* MgBe$_{2}$As$_{2}$ [P$\bar{3}$m1, no. 164]: rSCAN Hill shear modulus 52.22 GPa, E$_{VRH}$ 129.3 GPa, C$_{11}$ 180.8 GPa, C$_{12}$ 41.19 GPa, C$_{13}$ 32.82 GPa
* Al3PAs2 [P3m1], +1% biaxial strain in the (0001) plane: GFN1-xTB (tight binding) average volume per atom 21.8 Å³/atom
* ordered Si$_{0.5}$Sn$_{0.5}$ [R3m, no. 160]: DFT-PBE calculated bandgap energy 0.42 eV
* BiAsN2F2 [C2/c], +3% shear strain between [001] and [010]: PBE0@PBE (remark: doubtful: the k-points may have missed a band edge, or a crossing of bands) calculated bandgap energy 3.83 eV
* Nb$_{3}$Mo$_{3}$C$_{4}$ [P4mm, no. 99], at a pressure of 5 GPa: DFT-r2SCAN lattice parameter a 3.115 angstrom, length of lattice vector c 12.46 angstrom, mass density 8.444 g/cm^3, average nearest-neighbour interatomic distance 2.096 angstrom, shortest C–neighbor distance in the first coordination shell 2.042 angstrom, distance from carbon to the furthest atom in its first coordination sphere 2.204 angstrom
* MgZn$_{2}$Te$_{3}$ [Cm, no. 8], +2% axial strain in the [100] direction: DFT-PBEsol average volume per atom 29.9 Å³/atom
* GeSi7 [R3], +2.4% biaxial strain in the (0001) plane, other dimensions held: PET-OMat-S (machine-learned potential) strain energy per atom 12.29 meV/atom, average in-plane stress (tensile positive) 4.159 GPa
* HfTa$_{2}$CN$_{2}$ [P3m1, no. 156]: SevenNet-0 (machine-learned potential) average volume per atom 11.3 Å³/atom